First-principles data

Formula	System	Functional	Remark	log10 k for the surface reaction of the adsorbed reactant (k in s⁻¹, 100 °C)	log10 k for the surface reaction of the adsorbed reactant (k in s⁻¹, 200 °C)	log10 k for the surface reaction of the adsorbed reactant (k in s⁻¹, 300 °C)	log10 k for the surface reaction of the adsorbed reactant (k in s⁻¹, 400 °C)
bare Si(100), with buckled dimers (p(2×2))	reaction N2H4 → NHNH2* + H* (dissociative adsorption), 1.18 nm² cell	transition-state theory on rev-vdW-DF2//r2SCAN+rVV10	r2SCAN+rVV10 missed its lab check on barriers	4.9	6.5	7.6	8.3